## loss of one Al atom from Al(O2CH) to give O2CH in the gas phase
r2SCAN-D4//ωB97X-D3(BJ) results
remark: not checked against measurements
bond dissociation energy at 0 K: 5.03 eV

## reaction Ir(cyclo[CCH2CH2CHCHCH2CH2CH])(EtCp)* → Ir(EtCp)* + cyclo[CCH2CH2CHCHCH2CH2CH]* on Si-terminated IrSi(011) (axes b < a < c)
RPBE//rev-vdW-DF2 results
remark: this method puts whole depositions too far uphill
reaction energy (each species adsorbed separately): -1.17 eV

## wurtzite GaN with Ca on 8.33% of the cation sites and Hf on 8.33% of the cation sites, (0001) film at -2% biaxial strain, one quasi-random Ga40Ca4Hf4N48 cell
r2SCAN+rVV10 results
remark: not checked against measurements
electromechanical coupling kt²: 1.5 %

## Pd2Tl [Pnma], relaxed using the r2SCAN functional, b the shortest axis and c the longest
PBEsol + Boltzmann transport with a constant relaxation time results
remark: the same calculation in r2SCAN missed its lab check on Hall coefficients for a constant mean free path; so anisotropic that a polycrystal's value can lie far from the mean
ordinary weak-field Hall coefficient at 295 K (negative if electron-like) (field along a): 0.160 ×10⁻¹⁰ m³/C
ordinary weak-field Hall coefficient at 295 K (negative if electron-like) (field along b): -1.87 ×10⁻¹⁰ m³/C
ordinary weak-field Hall coefficient at 295 K (negative if electron-like) (field along c): 3.27 ×10⁻¹⁰ m³/C
ordinary weak-field Hall coefficient at 295 K (negative if electron-like) (averaged over directions): 0.518 ×10⁻¹⁰ m³/C

## Ca-Nb co-doped h-BN-like GaN (4.17% Ca, 2.08% Nb of cation sites), constrained to be planar, 0 GPa, Ga45Ca2NbN48 quasirandom supercell, single configuration
LDA results
remark: not checked against measurements
lattice constant a: 3.315 Å
lattice constant c: 4.646 Å

## anion-doped polar o-HfO2 with 9.38% of the anion sites occupied by N and 4.69% of the O sites vacant as charge compensation, Hf32O55N6 cell at its equilibrium lattice parameters
r2SCAN+rVV10 results
mean static permittivity (at fixed strain): 23.5
static permittivity along the long axis a (at fixed strain): 20.4
static permittivity along b (at fixed strain): 22.7
static permittivity along the polar axis c (at fixed strain): 27.6

## gas-phase reaction of Ni(PF3) with a free electron to produce Ni and the PF3⁻ anion
r2SCAN-D4//ωB97X-D3(BJ) results
remark: not checked against measurements; the double hybrid and the other functionals disagree; an electronic state is unsure
thermochemical threshold energy at 0 K: 1.81 eV

## Ta(NMe2)5 adsorbed on 4H-SiC(0001), with one H on each top Si atom, coverage 1.02 × 10¹⁴ cm⁻², molecular state
rev-vdW-DF2//r2SCAN+rVV10 results
remark: not checked against measurements
adsorption energy (negative if bound): -0.64 eV

## m-ZrO2(-111) fluorinated to 18.0 F per nm², reaction Zr* + 4 F* + NH3(g) → Zr vacancy + ZrF4(NH3)(g) at a top Zr atom (originally bonded to already come out onto the surface, 6.4 Å from its site, and has 6 F), on a reconstructed surface, cell area 1.33 nm²
ωB97M-V//r2SCAN+rVV10 results
remark: not checked against measurements; the surface has many rebuilt forms, and lower ones may exist; the surface is metastable, as it has a lower form
overall reaction energy per atom removed: 1.49 eV

## HfO2, polar orthorhombic Pca21 structure, O sublattice 1.56% vacant with no charge compensation, (001) film at +2% biaxial strain, Hf32O63 cell, uniform polarization reversal with oxygen crossing the cation planes, through Pbcm
r2SCAN+rVV10 results
volume per cation site (at the transition state): 32.61 Å³
calculated band gap (at the transition state): 2.2 eV

## Si(111), with one H on each top Si atom, O atom (bonded to Ru; one of 2 alike) of intact adsorbed RuO4, coverage 0.87 per nm²
HSE06 ΔSCF on r2SCAN+rVV10 geometries results
remark: its lab check passed, but had no case like this; at best metastable, as a reacted form is lower; a bond of the surface opens; less sure, as electrons probably drifted into a level that the hole pulls down
core-level O 1s binding energy (from the vacuum level of the adsorbate-free surface, calibrated to one measured line): 535.01 eV

## acetic acid (HAc) on a bare (100)-oriented TiN substrate, coverage 0.86 × 10¹⁴ cm⁻², molecular state
r2SCAN+rVV10 results
deformation energy of the surface: 0.14 eV
deformation energy of the adsorbate: 0.25 eV
interaction energy of the deformed adsorbate and surface: -1.60 eV
nonlocal dispersion term of the adsorption energy: -0.26 eV

## the gas-phase dissociative ionization e⁻ + TeCl4 → TeCl3⁺ + Cl + 2 e⁻
B2GP-PLYP-D3(BJ)//ωB97X-D3(BJ) results
remark: not checked against measurements
thermochemical threshold energy at 0 K: 10.22 eV

## amorphous In-Ga-Zn oxide (In:Ga:Zn = 1:3:6), O atom (bonded to 1 In, 1 Ga and 2 Zn; 3.05 Å from the defect) at an O vacancy (charge 0; the missing O was bonded to 1 In, 1 Ga and 1 Zn; nearest metals Ga at 1.7 Å, In at 1.8 Å, Zn at 2.5 Å, Zn at 3.3 Å and Zn at 3.5 Å)
r²SCAN results
remark: not checked against measurements; a learned potential made the glass; with the core hole its sign may differ
initial-state O 1s binding-energy shift (relative to its element's mean in the defect-free film): 0.15 eV
initial-state O 1s binding-energy shift (relative to the same atom without the defect): 0.14 eV

## clean Ir(111), C atom (bonded to 2 H and 2 C) of intact adsorbed EtCOOH, surface concentration Γ = 0.98 nm⁻²
PBEsol ΔSCF on r2SCAN+rVV10 geometries results
remark: not checked against measurements; the hole is probably overscreened in this small cell; a charge-transfer final state, so the main line may lie higher
core-level C 1s binding-energy shift (relative to C bonded to 2 H and 2 C in gaseous EtCOOH, after adding the adsorbate-free surface's work function): -0.27 eV

## electron-impact ion-pair formation from gas-phase TeCl(SH) giving Te(SH)⁺ and Cl⁻
PBE0-D3(BJ)//ωB97X-D3(BJ) results
remark: not checked against measurements; a ground state's spin is unsure
thermochemical threshold energy at 0 K: 7.59 eV

## clean Ru(0001), reaction Ru(chd)(CO)3 → Ru(chd)(CO)3* (between the inhibitors; Ru(chd)(CO)3 = tricarbonyl(1,3-cyclohexadiene)ruthenium) at a full inhibitor layer of pyridine (bound by pyridine → pyridine*; 2.5 per nm²), 1.57 nm² surface unit cell, gas-phase pressure of 10 Pa
transition-state theory on optB88-vdW//r2SCAN+rVV10 results
remark: not checked against measurements; from a constrained structure, not a true saddle; the inhibitors move aside, over an unknown barrier; the top may be a constrained point on the way into the layer; with estimated vibrations
log10 of the net rate per site in s⁻¹, ignoring competing reactions (150 °C): -11.7
log10 of the net rate per site in s⁻¹, ignoring competing reactions (250 °C): -10.1
log10 of the net rate per site in s⁻¹, ignoring competing reactions (350 °C): -9.1

## an O vacancy holding two H in amorphous In-Zn oxide (In:Zn = 1:3), mean over sites
DD-PBE0 results
remark: a learned potential made the glass; not checked against measurements
transition level below conduction band (+2/0): -0.49 eV
transition level below conduction band (+2/0, after any downhill hop at each charge): -0.41 eV

## the gas-phase ion-pair formation e⁻ + SiH3(iPr) → SiH2(iPr)⁺ + H⁻ + e⁻
PBE0-D3(BJ)//ωB97X-D3(BJ) results
remark: not checked against measurements
thermochemical threshold energy at 0 K: 10.11 eV

## Cu (copper) [Fm-3m], substitutional Cr on the Cu site at the 1/2⟨110⟩ 60° dislocation, Burgers vector b = 1/2⟨110⟩, ξ = ⟨110⟩, glide on (111), linear defect density of 1 per 7.6 Å
RPBE on PBEsol geometries results
remark: the same calculation in r2SCAN missed its lab check
binding energy to the dislocation (positive if they attract): 0.14 eV

## amorphous In-Ga-Zn oxide (In:Ga:Zn = 1:1:2), Ga atom (bonded to 4 O; 3.10 Å from the defect) at an O vacancy holding one H (charge -1; as H on metal; the missing O was bonded to 1 In and 2 Zn; nearest metals Zn at 1.6 Å, Zn at 1.9 Å, In at 2.0 Å, Zn at 3.0 Å and Zn at 3.1 Å)
HSE06 on r2SCAN geometries results
remark: such values missed their lab check; a learned potential made the glass; it may ionize in a larger cell; metals trap two of the electrons, and in HSE06 such forms are almost never as stable as charge +1
quadrupole coupling C_Q of ⁷¹Ga: 13.3 MHz

## gas-phase reaction ZnMeF → ZnMe + F
r2SCAN-D4//PBE0-D3(BJ) results
bond dissociation enthalpy at 298 K: 534.4 kJ/mol

## clean TiO2 anatase (101), ordered monolayer of the thiol C8H18S (R-SH → RS* + H*, R = octyl, H* on a surface anion), packing density 2.58 molecules/nm², 1 per supercell
r2SCAN+rVV10 on rev-vdW-DF2 geometries results
remark: this kind of calculation missed its lab check; such changes were mostly too negative; protons moved, so the layer isn't quite the equation's product
change in work function on coating (the step in the vacuum level, with no band bending): -1.32 eV

## α-alumina [R-3c], vacancy–nitrogen defect pair (Va_{O}–N_{O}), charge +2, spin 1/2, about C1 symmetry, nucleus: O with 4 Al at 1.83 to 2.02 Å, 2.6 Å from the atom with the most spin
HSE06 results
net p spin on the atom (in its PAW sphere): 0.027 electrons

## substitutional Sn on an In site with added H near the amorphous Al2O3/amorphous In3GaZn2O8 interface, 0.0 Å into the a-Al2O3 from interface 1
HISS results
remark: one site in one model; shallow levels aren't counted
stable charge across the gap of amorphous In3GaZn2O8: 2 e

## an extra Rb atom in amorphous InGaZnO4, charge +1, mean over cells
r2SCAN+rVV10 on r2SCAN geometries results
remark: not checked against measurements; a learned potential made the glass; a lower path may be missing
barrier to migrate 10 Å from its lowest site: 3.72 eV

## O vacancy near the SiO2/Si(001) interface (model 2), 2-coordinated site (all Si) in amorphous SiO2, 0.2 Å away from interface 1
r²SCAN results
remark: one site in one model; not converged with the cell's size; the same calculation in HSE06 missed its lab check
effective correlation energy U (charge +1): -1.80 eV

## gaseous WMe5⁻, triplet, anion of: pentamethyltungsten
r2SCAN-D4//ωB97X-D3(BJ) results
remark: the singlet is spin-contaminated, so the true gap is probably about twice this
electronic energy of the singlet relative to the triplet: 0.38 eV

## GaSb (gallium antimonide), germanium-on-antimony substitution, charge state -1, free-carrier scattering neglected, defect concentration 1 × 10²⁰ cm⁻³
r2SCAN + T-matrix and Boltzmann transport results
remark: this method missed its lab check on dopants that give free carriers; the defect's scattering is probably a little low
lattice thermal conductivity at 300 K (free paths limited by boundaries to 20 nm): 4.20 W/(m K)
lattice thermal conductivity at 300 K (free paths limited by boundaries to 100 nm): 9.61 W/(m K)
lattice thermal conductivity at 300 K (free paths limited by boundaries to 1000 nm): 20.1 W/(m K)

## Si-doped polar orthorhombic (Pca2_1) ZrO2 with Si on 6.25% of the cation sites and uncompensated vacancies on 1.56% of the O sites, 0 GPa, Zr30Si2O63 quasirandom supercell, single configuration
HSE06 results
remark: not checked against measurements
mean static permittivity (at fixed strain): 24.8
mean optical permittivity: 4.73
static permittivity along the long axis a (at fixed strain): 19.6
static permittivity along b (at fixed strain): 27.0
static permittivity along the polar axis c (at fixed strain): 27.9

## isolated neutral Hf–Pt diatomic system, best candidate found for the electronic ground state
scalar-relativistic r2SCAN results
energy of the next electron configuration found above the lowest (0.45 Å apart): 0.38 eV
energy of the next electron configuration found above the lowest (0.5 Å apart): 0.75 eV
energy of the next electron configuration found above the lowest (0.6 Å apart): 0.05 eV
energy of the next electron configuration found above the lowest (0.7 Å apart): 0.08 eV
energy of the next electron configuration found above the lowest (0.8 Å apart): 0.34 eV
energy of the next electron configuration found above the lowest (0.9 Å apart): 0.72 eV

## disordered RuO2 on Ru(0001) with an OH density of 3.8 nm⁻² (ruthenium native-oxide model), reaction O-H* + MoOCl4 → O-MoOCl3* + HCl, 1.57 nm² surface unit cell, gas-phase pressure of 10 Pa
transition-state theory on rev-vdW-DF2//r2SCAN+rVV10 results
remark: this method missed its lab check on sticking probabilities; its electronic state is in doubt; one patch of a glass that a learned potential made; other bonds change too; with estimated vibrations
log10 of the reverse rate constant in s⁻¹ (250 °C): 8.4
log10 of the reaction probability per collision (250 °C): 0.0